First-principles data

In experiments on TeO2 (P41212), the size of the birefringence is 0.16 (paratellurite, single crystal, at 589 nm) and the refractive index is 2.27 (at 633 nm). Calculations on alpha-TeO2 (P41212) with HSE06 with independent particles, at long wavelengths yield a long-wavelength birefringence in the independent-particle approximation with HSE06 bands of 0.092 and a HSE06 independent-particle refractive index in the long-wavelength limit of 2.11.